{"compound": "SnAg2STe2", "space_group": "Cmc21", "method": "HISS", "harmonic mean of the directional hole effective masses [m_0]": 0.929}